First-principles data

[HSE06 hybrid DFT] monoclinic LaAs₂ [P2₁/c], (121̄) facet, terminated by La over LaAs₃, from the bulk band edges: EA = 3.32 eV
[HSE06 hybrid DFT] trigonal TaTiBiO₆ [P3̄1c], (0001) facet, terminated by a half layer of Bi over 3 O, from the bulk band edges: EA = 2.33 eV
[HSE06 hybrid DFT] hexagonal Al₅C₃N [P6₃/mmc], (0001) facet, terminated by AlN over Al, from the bulk band edges: EA = 2.85 eV
[HSE06 hybrid DFT] monoclinic Cu₂TeS₃ [Cc], (010) facet, terminated by CuS over S, from the bulk band edges: EA = 3.69 eV
[HSE06 hybrid DFT] monoclinic Zr₃Ca₂O₈ [C2/m], (110) facet, terminated by O over O and Ca, from the bulk band edges: EA = 1.92 eV
[r2SCAN meta-GGA] monoclinic VAgTeO₅ [P2₁/c], (001) facet, terminated by a half layer of O over Te, Ag, O, O, O, V, a half layer of O and 2 O, from the bulk band edges: EA = 3.17 eV
[HSE06 hybrid DFT] MgCd3O4 [P-43m], (210) surface, ending in half a plane of MgCd over O, from the bulk band edges: EA = 4.41 eV
[r2SCAN meta-GGA] tetragonal CdMgSi₂P₄ [I4̄], (110) facet, terminated by P over MgSi, from the bulk band edges: EA = 3.84 eV